DFT results

Task: estimate the r2SCAN result for Ag at the Cu(111)/α-quartz SiO₂(0001) coincidence interface with O-terminated SiO₂ (solute at its lowest-energy site, one per 0.66 nm², with SiO₂ strained 2.8% and 2.8% to fit a 4:1 surface-cell match at 0° rotation) (remark: an idealized interface, with no sites tried inside the SiO2).
Answer: smallest Ag-O spacing around the Ag solute 2.34 Å, smallest Ag-Cu spacing around the Ag solute 2.57 Å, Bader charge on the Ag solute atom 0.10 e and Voronoi volume VV of solute Ag 13.7 Å3